4H-SiC in P63mc, Cu on Si's site, 4H polytype, hexagonal (h) Si site, neutral, 3 unpaired electrons by PBEsol (partly with r²SCAN force constants) + T-matrix (remark: not checked against measurements; leaves out scattering by the defect's spin or reorientation; from a small supercell, whose images affect the defect strongly) -> ν_res for phonon scattering 5.0 THz
the gas-phase dissociative electron attachment e⁻ + SnF2I → SnF2 + I⁻ by r²SCAN-D4//ωB97X-D3(BJ) (remark: not checked against measurements) -> 0 K thermochemical threshold energy -2.26 eV
an isolated pair of neutral Ar and Kr atoms, lowest electronic state found, relative to the separate atoms by scalar-relativistic Hartree-Fock (remark: the same calculation in r2SCAN missed its lab check on noble gases' repulsion below 80 eV) -> E_int at R = 0.5 Å 1251.7 eV, E_int at R = 0.6 Å 714.5 eV, E_int at R = 0.7 Å 449.1 eV, E_int at R = 0.8 Å 299.6 eV, E_int at R = 0.9 Å 205.0 eV, E_int at R = 1 Å 140.8 eV
Cu substituting for Si at the Σ5 (210)[001] symmetric tilt grain boundary in diamond-cubic Si, charge 0, one solute atom per 0.99 nm² by GGA-PBEsol (remark: not checked against measurements) -> impurity segregation energy from substitutional solution in bulk silicon, energetically most favourable site (negative if bound) -0.72 eV